Formula; Space group; Case; Method; Remark; Result
Ga2S2Te; C2/m, #12; -; r2SCAN+D3(BJ); -; D(E) averaged from about 0.4 eV below to about 0.4 eV above E_F 0.236 states/eV per atom
monoclinic RhBi2; -; -; DFT (r2SCAN); -; D(E) averaged from about 0.4 eV below to about 0.4 eV above E_F 0.311 states/eV per atom
YSc2Hf3N6; C2/m, #12; -; hybrid DFT (HSE06); -; D(E) averaged from about 0.4 eV below to about 0.4 eV above E_F 0.178 states/eV per atom
Ti4Rh3Co; P4/mmm, #123; point defect Zr_Ti (13-fold site), 1 out of 16; DFT (r2SCAN); -; "D(E) averaged from about 0.4 eV below to about 0.4 eV above E_F 0.951 states/eV per atom; spin polarization P close to the Fermi level 12.15 %; largest on-site spin moment 1.454 μ_B"
BaHfAs2; P63/mmc, #194; neutral point defect Hf_i, 32-atom host supercell; HSEsol; -; D(E) averaged from about 0.4 eV below to about 0.4 eV above E_F 0.235 states/eV per atom
Nb3B4; C2/m, #12; substitutional vanadium impurity at the niobium site (7-fold site), 1 out of 15; vdW-DF2; -; D(E) averaged from about 0.4 eV below to about 0.4 eV above E_F 0.322 states/eV per atom
Sc3NiGa3Si2; P31m; neutral Si vacancy, 27-atom cell; DFT (PBEsol); -; D(E) averaged from about 0.4 eV below to about 0.4 eV above E_F 0.440 states/eV per atom
Ga6N3P2As; Pm, #6; -; HSE03; -; D(E) averaged from about 0.4 eV below to about 0.4 eV above E_F 0.019 states/eV per atom
ordered Ta0.25Nb0.75W; Pmmm, #47; -; DFT (PBEsol); -; "D(E) averaged from about 0.4 eV below to about 0.4 eV above E_F 0.704 states/eV per atom; G_Hill 84.10 GPa; Young's modulus E in the Hill approximation 227.2 GPa; isotropic Poisson ratio (VRH) 0.351"
ordered Ta7W0.5Mo0.5; P4/mmm, #123; neutral point defect V_Ta (site 4 of 5), 32-atom host supercell; DFT (PBEsol); -; D(E) averaged from about 0.4 eV below to about 0.4 eV above E_F 1.135 states/eV per atom
NbRh5Si; P4/mmm; neutral Si-on-Rh antisite (11-fold site), 28-atom cell; HSEsol; -; D(E) averaged from about 0.4 eV below to about 0.4 eV above E_F 0.477 states/eV per atom
Ca2HfPt7P3; I-4m2, #119; neutral point defect Ca_Pt (site 3 of 4), 26-atom host supercell; DFT (r2SCAN); -; D(E) averaged from about 0.4 eV below to about 0.4 eV above E_F 0.339 states/eV per atom
In2HgTe2; P-1; neutral Te interstitial, 30-atom cell; SOGGA; doubtful: a label or description may not fit the structure that was computed; D(E) averaged from about 0.4 eV below to about 0.4 eV above E_F 0.345 states/eV per atom
Sc2HfP2; P4/mbm; -; AM05; -; D(E) averaged from about 0.4 eV below to about 0.4 eV above E_F 0.700 states/eV per atom
Ti2PdSi2; C2/m; neutral Si-on-Pd antisite, 30-atom cell; DFT (r2SCAN); -; D(E) averaged from about 0.4 eV below to about 0.4 eV above E_F 0.548 states/eV per atom
HfTaC2; R-3m, #166; neutral point defect V_Ta, 28-atom host supercell; DFT (LDA); -; D(E) averaged from about 0.4 eV below to about 0.4 eV above E_F 0.244 states/eV per atom
Ti6O; C2/m, #12; point defect Pb_Ti, 1 out of 24; optB88-vdW; -; D(E) averaged from about 0.4 eV below to about 0.4 eV above E_F 1.001 states/eV per atom
In3AlAsSb3; P3m1, #156; -; MS-PBEl; -; D(E) averaged from about 0.4 eV below to about 0.4 eV above E_F 0.051 states/eV per atom
Hf4C3Ge; P63/mmc, #194; -; WC; -; D(E) averaged from about 0.4 eV below to about 0.4 eV above E_F 0.210 states/eV per atom
Ca3Au8Sn3; P-1; neutral O interstitial, 28-atom cell; optPBE-vdW; -; D(E) averaged from about 0.4 eV below to about 0.4 eV above E_F 0.361 states/eV per atom
Ti5Ni4P4; P-1; Co substituting for Ni, 1 in 8; DFT (r2SCAN); -; D(E) averaged from about 0.4 eV below to about 0.4 eV above E_F 0.667 states/eV per atom
ZrNbTi6Si8; P2/m, #10; neutral point defect V_Ti (site 4 of 4), 32-atom host supercell; rev-vdW-DF2; -; D(E) averaged from about 0.4 eV below to about 0.4 eV above E_F 0.616 states/eV per atom
Hf4NiSi; P4/mcc, #124; neutral point defect Hf_Ni, 24-atom host supercell; r2SCAN+rVV10; -; D(E) averaged from about 0.4 eV below to about 0.4 eV above E_F 0.863 states/eV per atom
Sr5Ag2In; Fmmm, #69; neutral point defect V_In, 32-atom host supercell; MS-PBEl; -; D(E) averaged from about 0.4 eV below to about 0.4 eV above E_F 0.783 states/eV per atom
Co2Zr3Si4; C2/m, #12; point defect Hf_Zr (13-fold site), 1 out of 9; hybrid DFT (HSE06); -; D(E) averaged from about 0.4 eV below to about 0.4 eV above E_F 0.405 states/eV per atom
La6RuIr2Rh; R3; Hf substituting for La (site 2 of 2), 1 in 18; HISS; -; D(E) averaged from about 0.4 eV below to about 0.4 eV above E_F 0.460 states/eV per atom
LaTa2Ir2; I4/mmm, #139; neutral point defect Ir_Ta, 25-atom host supercell; DFT (r2SCAN); -; D(E) averaged from about 0.4 eV below to about 0.4 eV above E_F 0.661 states/eV per atom
Nb3Ir5; Amm2; -; MS1; -; D(E) averaged from about 0.4 eV below to about 0.4 eV above E_F 0.622 states/eV per atom
Au5CuBi; P4/mmm, #123; -; HISS; -; D(E) averaged from about 0.4 eV below to about 0.4 eV above E_F 0.276 states/eV per atom
Ta2W3Al6; Amm2; -; revTPSS; -; D(E) averaged from about 0.4 eV below to about 0.4 eV above E_F 0.476 states/eV per atom
V3S5; P1, #1; -; DFT (LDA); -; "D(E) averaged from about 0.4 eV below to about 0.4 eV above E_F 0.591 states/eV per atom; spin polarization P close to the Fermi level 22.47 %; largest on-site spin moment 2.054 μ_B"
cubic Laves phase YbAl2; -; neutral point defect O_i, 24-atom host supercell; hybrid DFT (HSE06); -; D(E) averaged from about 0.4 eV below to about 0.4 eV above E_F 0.416 states/eV per atom